formula & space group & system & method & remark & result \\
\hline
amorphous mixed oxide of indium, gallium and zinc in the atomic proportions 4:1:1 & - & O atom (bonded to 4 In at 2.12 to 2.28 Å), quenched, defect-free, sample ID 7 & LAK on r²SCAN geometries & such values missed their lab check; a learned potential made the glass & C_Q(¹⁷O) 1.68 MHz \\
clean (110) surface of GaAs & - & N atom (in C6H18N3Ti; bonded to 2 C and Ti, and to Ga of the surface) of the adsorbed product of the step Ti(NMe2)4 → Ti(NMe2)3* + NMe2*, surface concentration Γ = 0.74 nm⁻² & HSE06 ΔSCF on r²SCAN+rVV10 geometries & its lab check passed, but had no case like this; the product may have lower forms & N 1s core ionization energy (relative to the vacuum level of the surface with no adsorbate, calibrated using one experimental peak) 403.85 eV \\
HfN & #225 & vacancy-mediated migration of iron, N-site substitutional–vacancy pair, vacancy also on the N site & r2SCAN & this method missed its lab check & diffusion activation energy at constant vacancy concentration 2.70 eV \\
cerium-doped HfO2 in the polar Pca2_1 phase, Ce on 12.5% of cation sites & - & (001)-oriented film at +2% epitaxial strain, biaxial, one Hf28Ce4O64 special quasirandom structure, uniform switching in which polar layers become spacers and vice versa & r²SCAN+rVV10 & this method missed its lab check; the path passes a structure below both polar states; real films switch at far lower fields & Ec (intrinsic, max. path slope, forward) 15.2 MV/cm; backward intrinsic coercive field (maximum-slope estimate from the switching path) 16.5 MV/cm \\
4H-SiC & P63mc & Li on C's site, 4H polytype, quasi-cubic (k) C site, charge +1, Li relaxed off the site, like an interstitial beside a vacancy & PBEsol (partly with r²SCAN force constants) + T-matrix & not checked against measurements; the defect's scattering is probably a little low; a charged defect's resonance can depend on the cell's size; from a small supercell, whose images affect the defect strongly; sensitive to a small gap between the defect's levels & lowest frequency of resonant phonon scattering, identified from phase shifts, sharp or broad 4.8 THz \\
AlH(CH3) adsorbed on Al/Ir-terminated IrAl(110) precovered with 3.9 Al per nm² & - & 1.02 nm² cell & r²SCAN+rVV10//rev-vdW-DF2 & the same calculation in rev-vdW-DF2 missed its lab check on clean surfaces; an adsorbed state may be short-lived & reaction energy for formation from Al(s) and CH4(g) -0.84 eV \\
amorphous mixed oxide of indium, gallium and zinc in the atomic proportions 2:1:1 & - & interstitial H (charge -1; with two electrons trapped on metals) & r2SCAN & not checked against measurements; a learned potential made the glass; without the cell's charged background, about 0.2 eV higher per unit of positive charge; with the core hole its sign may differ; most sites may ionize in a larger cell; some sites aren't minima in HSE06; most sites include a lasting rearrangement of the glass; most sites are probably less stable than at charge +1 & site-averaged initial-state chemical shift of the O 1s binding energy (mean for O up to 4 Å from the defect, OH groups excluded, relative to their own defect-free values, 33 defect sites) -0.07 eV; lowest of 33 per-site averages of the initial-state O 1s XPS binding energy shift for non-hydroxyl oxygen within 4 Å of the defect, with respect to the same atoms in its absence -0.29 eV; maximum over 33 defect sites of the mean initial-state O 1s core-level binding-energy shift of non-hydroxyl O atoms within 4 Å of the defect, relative to the same atoms without the defect 0.24 eV \\
F diffusing along the (11-22)[1-100] STGB of hcp Ru & - & - & RPBE & the same calculation in r2SCAN missed its lab check & fluorine interstitial migration energy in the [1-100] direction 1.32 eV; fluorine interstitial migration energy in the [11-2-3] direction 0.62 eV \\
dissociation of adsorbed SiCl4 into adsorbed SiCl3 and Cl on the Br-covered, Si-terminated NbSi2(10-12) surface (6.5 Br nm⁻²) & - & surface cell area 1.53 nm² & harmonic transition-state theory on rev-vdW-DF2 & this method missed its lab check on clean surfaces' barriers; the surface itself rearranges; the layer rearranges into a higher form than its reference, and a lower one may exist; DFT didn't follow the whole path; may be too fast, as any rise to the separated fragments isn't counted & log10 k_fwd (s⁻¹) at 200 °C -16.9; log10 k_fwd (s⁻¹) at 300 °C -11.9; log10 k_fwd (s⁻¹) at 400 °C -8.3; base-10 logarithm of the reaction probability per incident gas molecule at 300 °C, if not blocked by the layer -24.9 \\
TiSi2 & #63 & vacancy-mediated migration of gallium, replacing silicon, paired with a silicon vacancy, with a < c < b & PBEsol on r²SCAN geometries & not checked against measurements & Eb(solute–vacancy), with Eb > 0 for attraction -0.07 eV \\
HfO2 & Pca21 & C on O's site next to a vacancy of O, charge +3, spin 1/2, on the O site with 3 Hf at a mean 2.10 Å and the O site with 4 Hf at a mean 2.18 Å, about C1 symmetry, nucleus: O with 3 Hf at 2.03 to 2.14 Å, 2.66 Å from the atom with the most spin & DD-PBE0 on HSE06 geometries & the electron may be partly the host's own & isotropic ¹⁷O HFCC -15.7 MHz; ¹⁷O anisotropic HFCC A_aniso (A∥ = A_iso + 2A_aniso) -5.37 MHz; nuclear quadrupole coupling constant of ¹⁷O 1.92 MHz; integrated spin magnetization in the atom's Voronoi volume 0.038 electrons \\
Al2SbAs & #115 & fluorine interstitial (F(i)), ordered phase of the alloy & G0W0@r²SCAN + r²SCAN+rVV10 relaxation energies & not converged with the cell's size; a lower state may be missing; spin-orbit coupling matters here, and is left out; not checked against measurements & (0/1-) thermodynamic transition level above the valence band edge 0.33 eV \\
the second transition state in the aqueous cleavage of the Si-O bond of Si(OSiH3)3-OH (a cluster model of SiO2) by NH3 & - & 3 further explicit waters, etchant at 1 mol/L, associative path; at this point: 2 H transfers & ωB97M-V/SMD//B3LYP-D4 & - & Wiberg bond order between the central Si and the leaving O 0.65; net atomic charge of the silicon centre from intrinsic atomic orbitals 1.82 e; charge of the departing O atom in the intrinsic atomic orbital basis -0.87 e \\
one Ir atom filling a single Co vacancy 4.3 Å beneath the Co/Si-terminated (100) facet of CoSi & - & - & rev-vdW-DF2 & - & Ir height above the topmost atoms of the clean surface -4.30 Å; off-center displacement of Ir 0.05 Å; closest iridium–silicon contact distance 2.40 Å; closest iridium–cobalt contact distance 2.74 Å; partial charge on Ir from Bader analysis -1.65 e; maximum atomic displacement d_max in the host 0.13 Å \\
I-adsorbed Si(100) (θ = 3.4 I/nm², clean starting surface: p(2×2), buckled dimers) & - & 1.18 nm² surface cell & HSE06//r²SCAN+rVV10 & r2SCAN+rVV10 missed its lab check on level shifts & shift of the vacuum level from the unmodified surface, relative to the potential deep in the slab 0.19 eV \\
hafnon (HfSiO4) & - & fluorine-nitrogen pair (FO–NO), charge +1, spin 1/2, about Cs symmetry, nucleus: F with 1 Si at 1.66 Å and 2 Hf at 2.31 to 2.61 Å, part of the defect, 2.58 Å from the atom with the most spin & HSE06 & - & integrated spin magnetization in the atom's Voronoi volume -0.001 electrons \\
InAs & #216 & [11-2] shear on (111) at fixed hydrostatic p = 8 GPa, other σij relaxed, σ and ε taken with respect to the unsheared state at p & r2SCAN & - & relative volume change at 21% shear strain -1.5 %; relative volume change at 24.5% shear strain -2.1 %; relative volume change at 26.2% shear strain -2.4 %; relative volume change at 28% shear strain -2.8 %; relative volume change at 31.5% shear strain -3.6 % \\
bare w-ZnO(10-10) & - & ordered monolayer of the alcohol C12H26O (R-OH → RO* + H*, R = dodecyl, H* on a surface anion), 3.98 molecules per square nanometre, with 2 in the computational cell & rev-vdW-DF2 & this kind of calculation missed its lab check; protons moved, so the layer isn't quite the equation's product & monolayer thickness d between the uppermost atoms of the uncoated substrate and of the molecules, neglecting H 12.0 Å \\
hydrogen interstitial (H_i) in the vicinity of the Si(001)–SiO2 interface (structural model 2) & - & 7.0 Å into the Si from interface 2, bonded to 2 Si at charge +1, bonded to 1 Si at charge -1 & HSE06 & one site in one model; its depth differs with its charge; this method missed its lab check; includes rebonding & total mass-weighted displacement, +1/-1 4.8 amu^½ Å \\
Ir on Ta's site in amorphous Ta2N & - & mean over sites & RPBE on r²SCAN geometries & not checked against measurements; a learned potential made the glass; some hops don't start from their lowest state; only 1 site gave a value; sites were chosen for an easy hop of the host's atom & solute–vacancy binding energy for an adjacent Ta vacancy (positive = attraction) 0.83 eV \\
Ru-for-Sc substitution at the Σ11 (113) symmetric [1-10] tilt GB in Al3Sc (L1_2) & - & 1 solute atom per 1.11 nm² & r2SCAN & not checked against measurements & segregation energy at the most stable site, relative to a substitutional site in bulk Al3Sc (negative = favorable segregation) -1.17 eV \\
polar orthorhombic (Pca21) Hf0.5Zr0.5O2 with Al on 3.12% of the cation sites and P on 3.12% of the cation sites & - & stress-free, one quasi-random Hf15Zr15AlPO64 cell & r²SCAN+rVV10 & not checked against measurements & ε∞ (mean) 4.75 \\
amorphous In-Ga oxide (In:Ga = 2:1) & - & O atom (bonded to 3 In and 1 Ga; 2.71 Å from the defect) at an O vacancy holding one H (charge -1; as H on metal; the missing O was bonded to 2 In and 1 Ga; nearest metals Ga at 1.6 Å, In at 1.9 Å, In at 2.4 Å, In at 3.1 Å and Ga at 3.1 Å) & r2SCAN & such values missed their lab check; a learned potential made the glass; metals trap two of the electrons, and in HSE06 such forms are almost never as stable as charge +1; the sign means little, as η is near 1 & C_Q(¹⁷O) -2.85 MHz; EFG tensor asymmetry 0.91 \\
solid Nd(ptac)3(bipy) & - & 2 formula units per primitive cell of the P-1 molecular crystal & PBE0-D4//rev-vdW-DF2 & the same calculation in rev-vdW-DF2 missed its lab check on differences between like compounds & ΔE_sub (static, no vibrations) 186.5 kJ mol⁻¹; sublimation enthalpy at 298 K from the static energy with a −2RT correction 181.6 kJ mol⁻¹; D4 London dispersion contribution to the sublimation energy (no vibrations) 189.9 kJ mol⁻¹ \\